Simulation summary

Formula; Symmetry; System; Method; Isotropic ¹⁴N hyperfine coupling a [MHz]; Axial ¹⁴N hyperfine coupling b (A∥ = a + 2b) [MHz]; Quadrupole coupling eQVzz/h of ¹⁴N [MHz]; Field-gradient asymmetry η; Net spin on the atom (in its Voronoi cell) [electrons]; Net p spin on the atom (in its PAW sphere) [electrons]
wurtzite AlN; P63mc; Hf on Al's site next to Sc on Al's site, charge 0, spin 1/2, about C1 symmetry, nucleus: N with 2 Al at 1.83 to 1.85 Å, 1 Hf at 2.02 Å and 1 Sc at 2.07 Å, 2.07 Å from the atom with the most spin; HSE; 0.15; 1.80; 0.95; 0.04; 0.049; 0.008